Calculated properties

At the DFT-PBEsol level, a neutral Pt-on-Si antisite in HfPtSi (Pnma) (24-atom cell, from the pure elements) shows a ΔE$_f$ of 1.48 eV.
At the PBEsol+D3(BJ) level, neutral Se$_{Si}$ in Se$_2$Si (Ibam) (36-atom cell, Si-rich) (remark: doubtful: it includes the strain energy of another functional's geometry) shows a ΔE$_f$ of 3.23 eV.
At the PET-OMAD-S (machine-learned potential) level, a neutral W vacancy in WMoN2 (Pmm2) (32-atom cell, from the pure elements) shows a ΔE$_f$ of -1.95 eV.
According to r²SCAN+D3(BJ), neutral Vac$_{H}$ in beta-CdH$_2$O$_2$ (30-atom cell, from the pure elements) has a ΔE$_f$ of 2.82 eV.
At the MACE-MPA-0 (machine-learned potential) level, neutral Vac$_{Al}$ (site 2 of 2) in Al$_2$As$_5$B$_2$Ga (Imm2) (50-atom cell, from the pure elements) shows a ΔE$_f$ of 1.75 eV.
At the PBE+D3(BJ) level, neutral As$_{i}$ in rhombohedral As (32-atom cell, from the pure elements) (remark: doubtful: it includes the strain energy of another functional's geometry) shows a ΔE$_f$ of 2.26 eV.
At the DFT-PBE level, neutral Zr$_{i}$ in ordered Hf$_{0.75}$Zr$_{0.25}$Se$_2$ (C2/m) (24-atom cell, from the pure elements) (remark: doubtful: it includes the strain energy of another functional's geometry) shows a ΔE$_f$ of -0.98 eV.
According to PET-OMat-S (machine-learned potential), neutral Vac$_{In}$ in InN$_4$Sc$_2$Y (R$\bar{3}$m) (32-atom cell, from the pure elements) has a ΔE$_f$ of 4.52 eV.
At the PET-MAD-S 1.6 (machine-learned potential) level, neutral H$_{i}$ in hcp Rh (36-atom cell, from the pure elements) shows a ΔE$_f$ of 0.27 eV.
According to DFT-PBEsol, neutral Vac$_{Hg}$ (site 2 of 3) in ordered Cd$_{0.5}$Hg$_{0.5}$S (P3m1) (36-atom cell, from the pure elements) has a ΔE$_f$ of 2.59 eV.
At the MACE-MPA-0+D3(BJ) (machine-learned potential) level, neutral Vac$_{Ga}$ in GaNbS$_2$Se$_2$ (Pm) (24-atom cell, from the pure elements) shows a ΔE$_f$ of 2.28 eV.
At the r²SCAN+SOC level, neutral C$_{i}$ in Al$_3$Th (P6$_3$/mmc) (24-atom cell, Th-rich) (remark: doubtful: it includes the strain energy of another functional's geometry) shows a ΔE$_f$ of 0.85 eV.
At the DFT-PBEsol level, neutral C$_{i}$ in HfN$_3$TiZr (P3m1) (24-atom cell, from the pure elements) shows a ΔE$_f$ of 4.11 eV.
At the SevenNet-0 (machine-learned potential) level, a neutral O interstitial in Rh2O3 (R-3c) (40-atom cell, Rh-rich) shows a ΔE$_f$ of 3.13 eV.
According to PET-OMat-S (machine-learned potential), neutral Vac$_{La}$ in Al$_3$AuLa (I4mm) (25-atom cell, from the pure elements) has a ΔE$_f$ of 3.83 eV.
According to DFT-PBEsol, neutral Au$_{Bi}$ in Au$_2$Bi (Fd$\bar{3}$m) (24-atom cell, Bi-rich) (remark: doubtful) has a ΔE$_f$ of 1.12 eV.
At the PET-OMat-S (machine-learned potential) level, neutral Vac$_{Co}$ (site 1 of 2) in CaCo$_4$Si$_4$Zr (C2/m) (30-atom cell, from the pure elements) shows a ΔE$_f$ of 1.82 eV.
At the MACE-MPA-0 (machine-learned potential) level, neutral Vac$_{N}$ in FeOCl-type INTi (24-atom cell, from the pure elements) (remark: doubtful: it includes the strain energy of another functional's geometry) shows a ΔE$_f$ of 1.94 eV.
At the DFT-PBEsol level, neutral Vac$_{Nb}$ in cubic CNb (54-atom cell, Nb-rich) shows a ΔE$_f$ of 4.70 eV.
At the SevenNet-0 (machine-learned potential) level, neutral Vac$_{C}$ in C$_2$TaZr (R$\bar{3}$m) (28-atom cell, from the pure elements) shows a ΔE$_f$ of 1.27 eV.
At the DFT-PBEsol level, neutral Vac$_{Re}$ in Cl$_4$NRe (I4) (24-atom cell, from the pure elements) (remark: doubtful: it includes the strain energy of another functional's geometry) shows a ΔE$_f$ of 6.40 eV.
At the DFT (r2SCAN) level, a neutral C vacancy in Nb6CN2 (P-3m1) (36-atom cell, from the pure elements) (remark: doubtful: it includes the strain energy of another functional's geometry) shows a ΔE$_f$ of 2.80 eV.
According to DFT (r2SCAN), neutral Vac$_{In}$ in α′-Ag$_3$In (32-atom cell, Ag-rich) (remark: doubtful) has a ΔE$_f$ of 0.62 eV.
At the DFT (r2SCAN) level, neutral Vac$_{S}$ (next to 2 Mo and 1 Re) in a sheet of MoReS$_4$ (36-atom cell, from the pure elements) (remark: doubtful: it includes the strain energy of another functional's geometry) shows a ΔE$_f$ of 1.02 eV.